DFT results

[r2SCAN+rVV10] F-terminated amorphous HfO2 (6.7 F nm⁻²), reaction [C4H9S]* + MoO2Cl2 → Cl* + [C4H9S]MoO2Cl at a full inhibitor layer of butanethiol (bound by BuSH + F* → C4H9S* + HF; 4.2 per nm²), cell footprint 1.19 nm² (remark: an unconfirmed saddle; one patch of a glass that a learned potential made; the slab has a lower form): Bader partial charge on the reacting Hf atom in the transition-state structure = 2.56 e, Bader partial charge on the reacting S atom in the transition-state structure = -0.64 e, Bader partial charge on the reacting Mo atom in the transition-state structure = 2.40 e, Bader partial charge on the reacting Cl atom in the transition-state structure = -0.67 e